Calculated properties

Formula; Space group; Case; Functional; Remark; Effective mass of electrons [m₀]
CsICl6; No. 166; -; SCAN; doubtful; 0.86
lead tin telluride PbSn5Te6; No. 12; -; HSEsol; doubtful; 0.12
ScOCl; No. 59; atomically thin sheet, 1 layer; DFT (LDA); -; 1.16
InAl2GaBP5; No. 8; -; DFT (PBEsol); doubtful: the gap is so narrow that the bands may be inverted; 0.18
SnS2; R-3m; sheet, 1 layer; TASK; -; 0.39
La2SeF2Cl2; No. 166; atomically thin sheet, 2 layers; DFT (LDA); -; 0.74
Cd2HgSe2Te; Imm2; -; HSE12+SOC; -; 0.07
CdMg3S3Se; No. 38; -; DFT (PBEsol); -; 0.20
Sr8S2Te5Se; No. 71; -; DFT (PBEsol); -; 0.34
mercury zinc telluride HgZn2Te3; No. 119; -; DFT (PBEsol); -; 0.04
In3Al2As3Sb2; No. 44; -; r²SCAN+D3(BJ)-ATM; -; 0.06
Na5AuBr3Cl; No. 8; -; DFT (r2SCAN); -; 0.64
silver zinc indium sulfide Ag2ZnIn2S5; No. 8; -; DFT (r2SCAN); -; 0.14
Ca3Y3AsP2S3; Cm; -; r²SCAN+rVV10; doubtful; 0.31
radium gallium bromide RaGa2Br6; No. 146; atomically thin sheet, 2 layers; rVV10; -; 0.88
ordered Hf0.2Zr0.8Se2; No. 12; atomically thin sheet, 1 layer; rVV10; doubtful; 0.38
In4Al4PNAs6; No. 121; -; DFT (PBEsol); doubtful: the gap is so narrow that the bands may be inverted; 0.04
tin chloride Sn3Cl8; No. 14; -; rVV10; doubtful; 3.08
HfTeSe4; No. 10; atomically thin sheet, 1 layer; r²SCAN+D3(BJ); doubtful; 0.17
ordered WSe0.5Te1.5; No. 26; -; HSE12s; -; 0.46
Li2TeCl6; No. 162; -; vdW-DF3-opt1; -; 1.06
cesium copper sulfide CsCuS; No. 63; -; hybrid DFT (HSE06); -; 0.44
lead oxide PbO; No. 186; atomically thin sheet, 1 layer; hybrid DFT (HSE06); -; 0.55
AlN; Fm-3m; -; HLE16; -; 0.42
NaLi3C2O6; No. 164; -; DFT (r2SCAN); -; 0.80
calcium tin nitride CaSnN2; No. 166; -; DFT (PBEsol); -; 0.18
hafnium sulfide HfS2; No. 12; -; HSE06+D3(BJ); doubtful; 0.49
KIn2ClBr2; No. 139; -; DFT (PBEsol); -; 0.30
Sr3ZnTaNbO9; No. 156; -; mBJ; -; 1.10
Ba4CrCuF12; C2/m; -; DFT (r2SCAN); doubtful; 4.01
calcium thallium iodide CaTl2I4; No. 12; -; DFT (r2SCAN); -; 0.47
SnSSe; No. 186; -; rev-vdW-DF2; -; 0.31